DFT results

DFT (r2SCAN) predicts that an extra Ir atom in organosilicate glass (SiCOH) with one methyl group to each Si (q = -1, ensemble mean over amorphous models, lowest-energy site in each) (remark: this method missed its lab check; the glass is a bond-switching model) has a d<sub>min</sub>(Ir–X), X = any neighbouring atom of 1.54 Å.
optB88-vdW//rev-vdW-DF2 gives the reaction CH3COH* → CH3CO* + H* on Pt(111) (remark: not checked against measurements) a reaction energy for separately adsorbed reactants and products of -0.08 eV.
PBEsol + defect scattering theory predicts that F at a vacancy of Cu near Cu on Al's site in AlCu (C2/m) (replacing one 4i Al atom whose nearest neighbor is Cu at 2.43 Å, cell with β = 125°) (remark: not checked against measurements; less reliable, as a host atom has left its site) has an isotropic average of the dilute-limit defect resistivity per at.% of 19.1 μΩ cm per at.%.
hybrid DFT (HSE06) predicts that Mg on Ti's site next to a vacancy of O in rutile TiO2 (P42/mnm) (charge +1, spin 1/2, about C1 symmetry, nucleus: Ti with 6 O at 1.87 to 2.10 Å, 4.54 Å from the atom with the most spin, mean of 2 alike) (remark: this charge is never the stable one) has a ⁴⁷Ti Fermi contact term a<sub>iso</sub> of -0.18 MHz, an axial component of the ⁴⁷Ti hyperfine tensor, (A∥ − a<sub>iso</sub>)/2 of -0.23 MHz, a ⁴⁷Ti QCC of -19.6 MHz, a η of 0.71, a spin density integrated over the atom's Voronoi cell of 0.000 electrons and a site-projected net spin of p character (PAW sphere) of 0.001 electrons.